First-principles data

When BiSbS3 (P21/m) is calculated with r2SCAN, the ε_s is 51.0.